{"formula": "WCr", "sg": "P4/nmm", "xc": "r²SCAN", "cell volume per atom [Å³/atom]": 13.8}
{"formula": "Cu1 Sb3 Sn2", "sg": "Cc, No. 9", "xc": "optB88-vdW", "electronic density of states near the Fermi level (within about 0.4 eV) [states/eV per atom]": 0.194}
{"formula": "Cu2CrS4", "case": "neutral Cu-on-S antisite in a sheet, 28-atom cell", "xc": "GGA-PBEsol", "geometric thickness (center to center of the outermost atoms) [Å]": 2.755, "average outward relaxation of the first-neighbor shell around the defect [Å]": 0.139, "largest displacement of a host atom [Å]": 0.319}
{"formula": "Al3 Cu1 Ge2 Y3(10-10)", "sg": "P-62m, No. 189", "case": "18.1-Å-thick slab", "xc": "r²SCAN", "electronic density of states near the Fermi level (within about 0.2 eV) [states/eV per atom]": 0.383}
{"formula": "Al1 Hf1 N1 Ti2", "sg": "Cmcm, No. 63", "xc": "HSE", "electronic density of states near the Fermi level (within about 0.4 eV) [states/eV per atom]": 0.388}
{"formula": "NbPd4", "sg": "I4/m", "xc": "vdW-DF3-opt2", "electronic density of states near the Fermi level (within about 0.2 eV) [states/eV per atom]": 0.775}
{"formula": "Al3 Cu1 Nd1(100)", "sg": "I4mm, No. 107", "case": "6.3-Å-thick slab", "xc": "GGA-PBEsol", "computed electronic band gap [eV]": 0.00}
{"formula": "Zr10In3Bi3", "sg": "P-62m", "case": "neutral N interstitial, 32-atom cell", "xc": "r²SCAN", "electronic density of states near the Fermi level (within about 0.4 eV) [states/eV per atom]": 0.633}
{"formula": "ordered AlP0.8Sb0.2", "sg": "I-4, No. 82", "case": "neutral Al-on-Sb antisite, supercell size: 40 atoms", "xc": "DD-r2SCANH", "computed largest energy gap near the Fermi level [eV]": 1.081, "computed energy separation between the highest filled and lowest empty states [eV]": 1.081, "M_tot per cell [μ_B]": 2, "largest atomic spin magnetic moment [μ_B]": 0.377}
{"formula": "Lu2Ir2O7", "sg": "Fd-3m", "case": "neutral Lu-on-Ir antisite, 44-atom cell", "xc": "DFT-LDA", "electronic density of states near the Fermi level (within about 0.4 eV) [states/eV per atom]": 0.442}
{"formula": "B1 Ba1 F5(100)", "sg": "Pmn2_1, No. 31", "case": "7.4-Å-thick slab", "xc": "HSE", "computed electronic band gap [eV]": 8.12}
{"formula": "Ga1 La2 Rh3 Si4", "sg": "P-4m2, No. 115", "case": "neutral Si-site vacancy (site 3 of 3), supercell size: 30 atoms", "xc": "HSE", "electronic density of states near the Fermi level (within about 0.4 eV) [states/eV per atom]": 0.444}
{"formula": "Hf1 S8 Sn2 Zr1", "sg": "P2/m, No. 10", "case": "neutral Cu interstitial defect, supercell size: 24 atoms", "xc": "DFT-LDA", "remark": "doubtful", "M_tot per cell [μ_B]": 0.006, "largest atomic spin magnetic moment [μ_B]": 0.001}
{"formula": "Fe3 Pd5(110)", "sg": "P4/mmm, No. 123", "case": "3.8-Å-thick slab", "xc": "PBEsol+SOC", "γ_surf [J/m2]": 2.07}
{"formula": "Hf4SnSe10", "sg": "C2/m", "xc": "MS0", "computed largest energy gap near the Fermi level [eV]": 0.440, "computed energy separation between the highest filled and lowest empty states [eV]": 0.440}
{"formula": "Hf3Rh2Al3", "sg": "P-62m", "case": "Ge substituting for Al, 1 in 9", "xc": "r²SCAN", "electronic density of states near the Fermi level (within about 0.4 eV) [states/eV per atom]": 0.419}